Calculated properties

Within DFT-r2SCAN, RbLiPdF6 (space group P312) is found to have a wavenumber of the lowest-lying optical phonon at the Brillouin zone centre (negative if imaginary) of 63.69 cm-1, a direction-averaged optical dielectric constant of 2.236, a directionally averaged long-wavelength refractive index of 1.495 and a signed birefringence (nε − nω) of -0.054. Ti7Ge (space group Pm-3) (on the lattice of V7Ge) was studied in PET-OMat-S (machine-learned potential), where its wavenumber of the lowest-lying optical phonon at the Brillouin zone centre (negative if imaginary) equals 140.4 cm-1. Within HSE06+D3(BJ), Ga2H6Ra (space group No. 160) is found to have a wavenumber of the lowest-lying optical phonon at the Brillouin zone centre (negative if imaginary) of -266.9 cm-1. GaInZr6 (space group No. 200) was studied in SevenNet-l3i5 (machine-learned potential), where its wavenumber of the lowest-lying optical phonon at the Brillouin zone centre (negative if imaginary) equals 70.50 cm-1. Cl4InK2Rb (space group No. 10) was studied in DFT-HSE06, where its wavenumber of the lowest-lying optical phonon at the Brillouin zone centre (negative if imaginary) equals 25.10 cm-1. Within DFT-PBEsol, Ni3Si3Ti2Zr (space group No. 156) ((0001) biaxial strain, ε = +3%) is found to have a wavenumber of the lowest-lying optical phonon at the Brillouin zone centre (negative if imaginary) of 113.1 cm-1. GeIn2S (space group No. 166) was studied in DFT (LDA), where its wavenumber of the lowest-lying optical phonon at the Brillouin zone centre (negative if imaginary) equals 86.02 cm-1. Within PET-OMAD-S+D3(BJ) (machine-learned potential), GeSe4Sn (space group No. 12) ((100) biaxial strain, ε = +0.75%) (remark: doubtful: it relaxed to a cell whose proportions differ from the given one's by over 8%) is found to have a wavenumber of the lowest-lying optical phonon at the Brillouin zone centre (negative if imaginary) of 62.68 cm-1. Within PET-OMat-S (machine-learned potential), PdZr (space group No. 129) is found to have a wavenumber of the lowest-lying optical phonon at the Brillouin zone centre (negative if imaginary) of 93.32 cm-1. Within DFT-r2SCAN, NiAs-type CuSn (shear strain of +3% between the [0001] and [11-20] directions) is found to have a wavenumber of the lowest-lying optical phonon at the Brillouin zone centre (negative if imaginary) of 100.5 cm-1. InPt2Sc (space group No. 123) was studied in DFT-PBEsol, where its wavenumber of the lowest-lying optical phonon at the Brillouin zone centre (negative if imaginary) equals 89.50 cm-1. BaMg2PtAu (space group I4mm) was studied in DFT-PBEsol, where its wavenumber of the lowest-lying optical phonon at the Brillouin zone centre (negative if imaginary) equals 73.31 cm-1, its phonon resistivity ρph perpendicular to c at T = 300 K equals 14.86 μΩ cm, its phonon contribution to the c-axis resistivity at 300 K equals 9.771 μΩ cm, its electron-phonon coupling constant λ equals 0.249 and its electronic mean free path ℓ at 300 K equals 13.47 nm. Within SevenNet-l3i5 (machine-learned potential), B2FeLa2NiRh4 (space group No. 139) is found to have a wavenumber of the lowest-lying optical phonon at the Brillouin zone centre (negative if imaginary) of -66.00 cm-1. Within DFT-r2SCAN, beta-WB (space group Cmcm) (+1.2% uniaxial strain along [010]) is found to have a wavenumber of the lowest-lying optical phonon at the Brillouin zone centre (negative if imaginary) of 147.7 cm-1. Hg2MgS6Zn3 (space group No. 156) was studied in DFT-PBEsol, where its wavenumber of the lowest-lying optical phonon at the Brillouin zone centre (negative if imaginary) equals 21.07 cm-1. HfSSe (space group No. 156) (at a pressure of 0.5 GPa) was studied in HSE06+D3(BJ), where its wavenumber of the lowest-lying optical phonon at the Brillouin zone centre (negative if imaginary) equals 25.52 cm-1.